With LAK on r2SCAN geometries, we obtain for an O atom (bonded to 2 In and 1 Zn; 2.53 Å from the defect) at an O vacancy holding two H (charge 0; as two H on metals; the missing O was bonded to 3 In and 1 Zn; nearest metals Zn at 1.9 Å, In at 2.1 Å, In at 2.2 Å, In at 2.7 Å and Zn at 3.2 Å) in a-In-Zn-O (cation ratio In:Zn = 1:1) (remark: such values missed their lab check; a learned potential made the glass; the sign means little, as η is near 1) an electric quadrupole coupling constant C_Q of the O-17 nucleus of 3.08 MHz.

With DFT-r2SCAN, we obtain for an O atom (bonded to 2 Ga and 1 Zn; 3.62 Å from the defect) at interstitial H (charge +1; as a hydroxyl; nearest metals Ga at 2.3 Å, Zn at 2.5 Å, Zn at 2.9 Å, In at 3.0 Å and In at 3.1 Å) in amorphous 2:2:1 indium-gallium-zinc oxide (remark: such values missed their lab check; a learned potential made the glass) an electric quadrupole coupling constant C_Q of the O-17 nucleus of 5.50 MHz and a quadrupolar asymmetry parameter η_Q of 0.45.

With rev-vdW-DF2, we obtain for an adlayer of CH3O on Rh(111) (1.01 nm² cell) an average formation energy per adsorbate at a coverage of 1.0 nm⁻², relative to gas-phase CH4, H2O and H2 of 0.84 eV, an average formation energy per adsorbate at a coverage of 3.0 nm⁻², relative to gas-phase CH4, H2O and H2 of 0.88 eV, an average formation energy per adsorbate at a coverage of 4.0 nm⁻², relative to gas-phase CH4, H2O and H2 of 0.89 eV, an average formation energy per adsorbate at a coverage of 5.0 nm⁻², relative to gas-phase CH4, H2O and H2 of 0.97 eV, an average formation energy per adsorbate at a coverage of 6.0 nm⁻², relative to gas-phase CH4, H2O and H2 of 1.01 eV and an average formation energy per adsorbate at a coverage of 7.0 nm⁻², relative to gas-phase CH4, H2O and H2 of 1.03 eV.

Calculations on Ti-alloyed polar Pca2₁ Hf0.5Zr0.5O2 with Ti on 6.25% of cation sites ((001) film, -1% biaxial strain, Hf15Zr15Ti2O64 SQS cell, homogeneous polarization switching via the tetragonal phase) with r2SCAN+rVV10 yield a transition-state cell volume normalized per cation site of 32.86 Å3 and a calculated band gap E_g (at the transition state) of 3.61 eV.